When CrCs2Cl4F2 (C2/m, no. 12) is calculated with r2SCAN+U+rVV10 (remark: the magnetic order is undecided), the max. atomic moment is 1.66 μ_B, the magnetization is 0.00 T and the E(lowest non-FM order) − E(FM) is -1 meV per magnetic atom.